DFT results

## amorphous HfO₂ with 6.7×10¹⁴ OH/cm², tetrakis(dimethylamido)hafnium adsorbed on a full inhibitor layer of 1,2,4-triazole (bound by triazole + OH* → C2H2N3* + H2O; 4.2 per nm²), less one molecule per cell,, 1.19 nm² surface unit cell, gas-phase pressure of 10 Pa
transition-state theory on HSE06-D3(BJ)//r2SCAN+rVV10 results
remark: not checked against measurements; one patch of a glass that a learned potential made; with estimated vibrations
log₁₀ of the equilibrium fractional surface coverage of the undissociated molecule at 250 °C, reactions excluded: -9.6

## (101) surface of α-cristobalite SiO₂ with 4.9 single Si-OH groups per nm², methoxo(methyl)bis(methylcyclopentadienyl)hafnium adsorbed, 1.63 nm² surface unit cell, gas-phase pressure of 10 Pa
transition-state theory on r2SCAN+rVV10 results
remark: not checked against measurements
log₁₀ of the equilibrium fractional surface coverage of the undissociated molecule at 250 °C, reactions excluded: -5.6

## clean (110) facet of Mo, (cyclopentadienyl)indium adsorbed on a full inhibitor layer of butanethiol (bound by BuSH → C4H9S* + ½ H2; 5.9 per nm²), less one molecule per cell,, 1.54 nm² surface unit cell, gas-phase pressure of 10 Pa
transition-state theory on optB88-vdW//r2SCAN+rVV10 results
remark: not checked against measurements; with estimated vibrations
log₁₀ of the equilibrium fractional surface coverage of the undissociated molecule at 250 °C, reactions excluded: -8.5

## TiN (100), bare, (cyclopentadienyl)indium adsorbed on a full inhibitor layer of butanethiol (bound by BuSH → C4H9S* + ½ H2; 5.6 per nm²), 1.78 nm² surface unit cell, gas-phase pressure of 10 Pa
transition-state theory on optB88-vdW//r2SCAN+rVV10 results
remark: not checked against measurements; the reference layer relaxed to a lower form; with estimated vibrations
log₁₀ of the equilibrium fractional surface coverage of the undissociated molecule at 250 °C, reactions excluded: -9.6

## clean (001) surface of C54-type TiSi₂, MoCl5 adsorbed on a full inhibitor layer of ethanol (bound by EtOH → C2H5O* + H*; 5.1 per nm²), less one molecule per cell,, 1.57 nm² surface unit cell, gas-phase pressure of 10 Pa
transition-state theory on r2SCAN+rVV10 results
remark: not checked against measurements; the slab has a lower form; with estimated vibrations
log₁₀ of the equilibrium fractional surface coverage of the undissociated molecule at 400 °C, reactions excluded: 0.0

## amorphous Al₂O₃ with 7.2×10¹⁴ OH/cm², bis(acetylacetonato)dioxomolybdenum adsorbed on a full inhibitor layer of acetic acid (bound by AcOH + OH* → C2H3O2* + H2O; 5.4 per nm²), less one molecule per cell,, 1.11 nm² surface unit cell, gas-phase pressure of 10 Pa
transition-state theory on r2SCAN+rVV10 results
remark: not checked against measurements; one patch of a glass that a learned potential made; the reference layer relaxed to a lower form; the slab has a lower form; with estimated vibrations
log₁₀ of the equilibrium fractional surface coverage of the undissociated molecule at 250 °C, reactions excluded: -4.0

## bare Ru(0001), triisobutylaluminium adsorbed on a full inhibitor layer of aniline (bound by aniline → C6H6N* + ½ H2; 1.9 per nm²), less one molecule per cell,, 1.57 nm² cell, gas at 10 Pa
transition-state theory on rev-vdW-DF2//r2SCAN+rVV10 results
remark: not checked against measurements; with estimated vibrations
log₁₀ of the equilibrium fractional surface coverage of the undissociated molecule at 250 °C, reactions excluded: 0.0

## amorphous WO₃ with 4.1 OH per nm² (a model of tungsten's native oxide) on which MoOCl₄ has reacted with a surface O-H* to give O-MoOCl₃* and HCl, H2 adsorbed, 1.46 nm² surface unit cell, gas-phase pressure of 10 Pa
transition-state theory on HSE06-D3(BJ)//r2SCAN+rVV10 results
remark: not checked against measurements; one patch of a glass that a learned potential made; the precursor's own reaction is doubtful; the reference surface relaxed to a lower form
log₁₀ of the equilibrium fractional surface coverage of the undissociated molecule at 250 °C, reactions excluded: -7.3

## clean (111) facet of Cu, HfCl4 adsorbed on a full inhibitor layer of 1,3-diisopropylimidazol-2-ylidene (bound by IiPr → IiPr*; 1.3 per nm²), less one molecule per cell,, 1.48 nm² surface unit cell, gas-phase pressure of 10 Pa
transition-state theory on rev-vdW-DF2//r2SCAN+rVV10 results
remark: not checked against measurements; with estimated vibrations
log₁₀ of the equilibrium fractional surface coverage of the undissociated molecule at 250 °C, reactions excluded: -2.7

## Si(100)-(2×1) with one Si–OH and one Si–H per dimer and all Si–OH sites along the same edge of the row, tetrakis(dimethylamido)hafnium adsorbed on a full inhibitor layer of (dimethylamino)trimethylsilane (bound by SiMe3(NMe2) + H* → SiC3H9* + C2H7N; 3.4 per nm²), less one molecule per cell,, 1.18 nm² surface unit cell, gas-phase pressure of 10 Pa
transition-state theory on ωB97M-V//r2SCAN+rVV10 results
remark: not checked against measurements; with estimated vibrations
log₁₀ of the equilibrium fractional surface coverage of the undissociated molecule at 250 °C, reactions excluded: -7.1

## clean (110) facet of W, MoO2Br2 adsorbed on a full inhibitor layer of aniline (bound by aniline → C6H6N* + ½ H2; 2.7 per nm²), less one molecule per cell,, 1.48 nm² surface unit cell, gas-phase pressure of 10 Pa
transition-state theory on rev-vdW-DF2//r2SCAN+rVV10 results
remark: not checked against measurements; with estimated vibrations
log₁₀ of the equilibrium fractional surface coverage of the undissociated molecule at 400 °C, reactions excluded: 0.0

## amorphous MoO₃ with 4.1 OH/nm² (model of the native oxide on Mo), tetrakis(dimethylamido)hafnium adsorbed on a full inhibitor layer of butylphosphonic acid (bound by BuPO3H2 + OH* → PC4H10O3* + H2O; 3.4 per nm²), 1.46 nm² surface unit cell, gas-phase pressure of 10 Pa
transition-state theory on optB88-vdW//r2SCAN+rVV10 results
remark: not checked against measurements; its electronic state is in doubt; one patch of a glass that a learned potential made; with estimated vibrations
log₁₀ of the equilibrium fractional surface coverage of the undissociated molecule at 250 °C, reactions excluded: -3.4